First-principles data

At the r2SCAN level, a (101)-oriented FePt2Ti surface (space group P4/mmm, tetragonal) shows a surface energy of 2.38 J/m². At the HSE06 level, NaP5 (space group Pnma, orthorhombic) shows a computed least direct gap of 2.08 eV.